DFT results

| compound | system | method | remark | result |
|---|---|---|---|---|
| Si vacancy near the nitrided SiO2/4H-SiC interfaces on both polar faces | 1.3 Å into the 4H-SiC from interface 2, the C face, (000-1), of 4H-SiC against nitrided SiO2, at a site bonded to 2 C + 2 N | HSE06 hybrid DFT | one site in one model | M_tot (spin) for charge state 0 0.00 Bohr magnetons; shortest N–C separation across the vacancy, charge state 0 1.34 Å |
| a Si vacancy near the interface of SiO2 on Si0.75Ge0.25(110) strained to Si | 0.8 Å into the Si0.75Ge0.25 from interface 2, at a site bonded to 1 O + 3 Si | HSE06 hybrid DFT | one site in one model | M_tot (spin) for charge state 0 0.00 Bohr magnetons; shortest O–Si separation across the vacancy, charge state 0 1.63 Å |